First-principles data

At the r2SCAN level, Hf3O8Sn in P2 (for T = 300 K) shows a lattice thermal conductivity within one 100 nm grain (a) of 7.3 W/(m K), a lattice thermal conductivity within one 100 nm grain (b) of 5.2 W/(m K) and a lattice thermal conductivity within one 100 nm grain (c) of 7.9 W/(m K).
At the r2SCAN and r2SCAN+rVV10 level, Ag2BaGeS3Te in P1 shows a static permittivity of 14.3.
At the HSE06 level, p-type carriers in IOPr in P4/nmm shows a Seebeck coefficient at 600 K (doping 1e+18 per cm³) of 733 μV/K, a Seebeck coefficient at 600 K (doping 1e+19 per cm³) of 534 μV/K, a Seebeck coefficient at 600 K (doping 1e+20 per cm³) of 338 μV/K and a Seebeck coefficient at 600 K (doping 1e+21 per cm³) of 158 μV/K.
According to r2SCAN, InO6SbZn2 in R3 (remark: signs depend on the cell's orientation) has an electrons' part of the Pockels coefficient (r13) of -0.30 pm/V, an electrons' part of the Pockels coefficient (r33) of 0.10 pm/V, an electrons' part of the Pockels coefficient (r51) of -0.31 pm/V, an electrons' part of the Pockels coefficient (r11) of -0.33 pm/V, an electrons' part of the Pockels coefficient (r22) of -0.11 pm/V and an electrons' part of the Pockels coefficient (r41) of 0.00 pm/V.
According to HSE06+SOC, Bi3In3S8 in R-3m has a undoped conductivity over relaxation time (300 K) of 170 ×10¹⁸ per Ω m s, a undoped conductivity over relaxation time (600 K) of 170 ×10¹⁸ per Ω m s and a undoped conductivity over relaxation time (900 K) of 170 ×10¹⁸ per Ω m s.
At the HSE06 level, perovskite GdO3V shows an electronic permittivity of 4.81, a refractive index of 2.19, a birefringence of 0.037, a reflectance below the gap of 0.140 and an electronic polarisability of 7.70 Å³ per formula unit.
According to HSE06+SOC, holes in Tl2SiSe3 in P-1 has a highest power factor over relaxation time (300 K) of 10 ×10¹⁰ W/(m K² s), a highest power factor over relaxation time (600 K) of 27 ×10¹⁰ W/(m K² s) and a highest power factor over relaxation time (900 K) of 41 ×10¹⁰ W/(m K² s).
According to r2SCAN, AgF5Se in Cc has an energy above hull of 9 meV/atom, a cohesive energy of 3.01 eV/atom and a density of 4.64 g/cm³.
At the r2SCAN and r2SCAN+rVV10 level, Bi3Cl5O10Te4 in C2/m (remark: has imaginary modes) shows an electronic permittivity of 5.08, a refractive index of 2.25, a birefringence of 0.215, a reflectance below the gap of 0.149, an electronic polarisability of 55.8 Å³ per formula unit and a highest polar longitudinal frequency of 867 cm-1.
At the r2SCAN level, CuO4PtZn in Imma (for T = 300 K) shows a frequency below which heat is carried in 100 nm grains (50%) of 88 cm-1 and a frequency below which heat is carried in 100 nm grains (90%) of 231 cm-1.
According to r2SCAN, Ca2O4Pd in Pbam (for T = 300 K) has a lattice thermal conductivity within one 100 nm grain (a) of 5.8 W/(m K), a lattice thermal conductivity within one 100 nm grain (b) of 5.7 W/(m K) and a lattice thermal conductivity within one 100 nm grain (c) of 17 W/(m K).
According to HSE06, AgBSe2 in C2/c has an electronic permittivity of 7.19, a refractive index of 2.68, a birefringence of 0.326, a reflectance below the gap of 0.209 and an electronic polarisability of 12.7 Å³ per formula unit.